amorphous gallium zinc oxide with an atomic Ga:Zn ratio of 2:1, O atom (bonded to 2 Ga and 2 Zn; 3.71 Å from the defect) at interstitial H (charge +1; as a hydroxyl; nearest metals Zn at 2.3 Å, Ga at 2.4 Å, Zn at 2.5 Å, Ga at 2.7 Å and Ga at 3.2 Å); r²SCAN (remark: not checked against measurements; a learned potential made the glass; includes a lasting rearrangement of the glass; without the cell's charged background, about 0.2 eV higher per unit of positive charge; with the core hole its sign may differ); initial-state O 1s core-level shift (CLS) from the mean O binding energy in the defect-free film: 0.65 eV; change in the atom's initial-state O 1s binding energy on introducing the defect: 0.15 eV
amorphous Ga-Zn oxide (Ga:Zn = 5:1), O atom (neighbours Ga at 1.81 Å (which has 4 O), Ga at 1.88 Å (4 O), Ga at 1.88 Å (5 O)), defect-free, quenched sample 5; r²SCAN (remark: not checked against measurements; a learned potential made the glass); initial-state O 1s core-level shift (CLS) from the mean O binding energy in the defect-free film: -0.02 eV